Te substituting for Se (3-fold site) in Mo4GaSe8 (I-4m2) (1 in 16) was studied in SevenNet-l3i5 (machine-learned potential), where its substitution energy E_sub equals 0.76 eV.

A titanium-for-zirconium substitution in ZrTe₃ (P2₁/m) (site fraction 1/8) was studied in r2SCAN+D3(BJ)+SOC, where its density of states N(E) averaged over approximately E_F ± 0.4 eV equals 0.278 states/eV per atom.

The (11-20) surface of Cu2FeAlO4 (P-3m1) (7.0 Å film) was studied in PET-OMat-S (machine-learned potential), where its surface formation energy equals 1.14 J/m².

Within GGA-PBEsol, a neutral Si vacancy (site 2 of 4) in Sn3Si4 (C2/m) (42-atom cell) is found to have a density of states N(E) averaged over approximately E_F ± 0.4 eV of 0.155 states/eV per atom.

Within r²SCAN, an indium-for-tin substitution (6-fold site) in Sn₂Ca (R-3m) (site fraction 1/16) is found to have a substitution energy E_sub of -0.16 eV.

Within LDA, a CsGeTaS₅(1 0 0) slab (P-1) (film thickness 13.2 Å) is found to have a conduction band minimum below the vacuum level of 4.05 eV.

A selenium-for-antimony substitution in Al₄As₃Sb (I-42m) (site fraction 1/4) was studied in r²SCAN, where its substitution energy E_sub equals -0.15 eV.

Cu2GeS2Se (Imm2) was studied in SevenNet-0 (machine-learned potential) (remark: without LO-TO splitting), where its highest-frequency Γ mode without LO–TO splitting equals 337 cm-1.

Within GAM, Sr2SnO4 (P42/ncm) (remark: doubtful: it includes the strain energy of another functional's geometry) is found to have a formation enthalpy of -2.10 eV atom⁻¹.

Within r²SCAN, a neutral tin monovacancy (site 1 of 2) in β-SnLi (cell size N_atoms = 24) is found to have an average outward movement of the atoms coordinating the defect site of -0.055 Å and a largest displacement magnitude among host-lattice atoms of 0.260 Å.

A hafnium-for-scandium substitution (next to 5 Br and 1 Co) in CoSc₇Br₁₂ (R-3) (dopant: Hf, 7.14%) was studied in GGA-PBEsol, where its total spin magnetic moment of the cell equals 1 μB and its maximum site-projected spin moment equals 0.335 μB.

Within GGA-PBEsol, a zinc-for-palladium substitution (site 2 of 4) in Pd₉Hf₂Mg (P4/mmm) (site fraction 1/18) is found to have a substitution energy E_sub of 0.24 eV.

Within r²SCAN, Ta3WAl12 (Immm) is found to have a computed E_gap of 0.00 eV.

BeMg₂Hg₂Se₃Te₂ (Cm) was studied in HSE, where its absorption edge at α = 10 μm⁻¹ equals 2.572 eV, its reflectivity at 589 nm equals 25.23 %, its index of refraction n for 589 nm light equals 2.991, its 589 nm extinction coefficient equals 0.273, its index of refraction n for 193 nm light equals 2.204 and its 193 nm extinction coefficient equals 1.951.

a Sn₆AuPd₃(11-20) slab (R-3m) (film thickness 4.4 Å) was studied in GGA-PBEsol, where its density of states N(E) averaged over approximately E_F ± 0.2 eV equals 0.523 states/eV per atom.

A bromine-for-nitrogen substitution in AgBC₄N₄ (P-43m) (site fraction 1/16) was studied in r²SCAN, where its average distance from the dopant site to its nearest neighbor equals 1.863 Å and its relative change in volume per atom equals -0.711 %.